Simulation summary

zinc-blende CdS by HSE06 hybrid DFT -> calculated smallest direct gap 2.142 eV [expt.: band gap = 2.4 eV (zincblende, 300 K, direct)]